Computed values

Task: estimate the OFR2 result for Al6RuSi2 [P31m].
Answer: N(E) within ~0.4 eV of E_F 0.301 states/eV per atom

Task: estimate the HSE result for the neutral Va_{Se} defect in MoTaS3Se [P-3m1] (supercell of 36 atoms).
Answer: N(E) within ~0.4 eV of E_F 0.211 states/eV per atom

Q: What does r2SCAN+SOC give for the As_{N} defect (next to 2 Mg and 4 Zr) in Zr3MgN4 [I4/mmm] (1 in every 20 substituted)?
A: The N(E) within ~0.4 eV of E_F is 0.213 states/eV per atom.

Task: estimate the r²SCAN result for IrRuO4 [Cmmm].
Answer: N(E) within ~0.4 eV of E_F 0.456 states/eV per atom